First-principles data

Calculations on Br-covered Ge(100) at 12.5 Br atoms/nm², starting from the clean p(2×2) buckled-dimer surface (surface unit cell of 1.28 nm²) with r2SCAN+rVV10 (remark: a rebuilt layer, which a real surface needn't reach; from a provisional projection) yield a mean Ge–Ge back-bond ICOHP before modification (intact bonds, lifted surface Ge bonded to 2 added Br) of -4.65 eV and a bond-averaged ICOHP of the back bonds to Ge left intact by the modification (modified surface, outwardly displaced surface Ge bound to 2 added Br) of -4.64 eV. With HISS + transition-state theory with r2SCAN prefactors, we obtain for interstitial H in amorphous In-Ga-Zn-O with an In:Ga:Zn atomic ratio of 3:1:2 (N = 168 atoms, sample 5) (remark: a learned potential made the glass; the activation energy is too high, to judge by measurements) an activation energy of diffusion for the defect in the +1 charge state, 100–400 °C of 1.19 eV and a log10 of the diffusion pre-exponential factor D0 in cm²/s, charge state +1, 100 to 400 °C of -1.4.